compound	system	theory	new Ge-F bond length in the product [Å]	new Ge-H bond length in the product [Å]
(110) surface of germanium with every outermost atom terminated by a single hydrogen atom	etch step (*Ge)(*GeH)2GeF + HF(g) + NH3(g) → (*GeH)2GeF2 + *GeH + NH3(g) (HF breaking the Ge-Ge back bond, with NH3 as the proton's relay), lateral cell size: 1.36 nm²	r²SCAN+rVV10	1.76	1.54